Simulation summary

formula  case  theory  remark  energy of the initial state relative to the neutral dangling bond alone, H2 in the gas and a hole at the valence edge of Ge [eV]
Ge DB backed by three Ge atoms near the Ge(001)/HfO2 interface  0.7 Å into the Ge from interface 2, the lower (001) face of Ge against HfO2, total charge +1, reaction: Ge-H + H on an anion → bare Ge + H2  HISS  one path at one site in one model; the H2 is bound to the site; not checked against measurements  -2.61